Simulation summary

Mo4S5Se3 in Pm, Pm ordering, 55% unlike pairs
functional: rVV10
remark: doubtful: it includes the strain energy of another functional's geometry
energy measured from that of the Pm ordering with an unlike-pair fraction of 50%: -1.338 meV atom⁻¹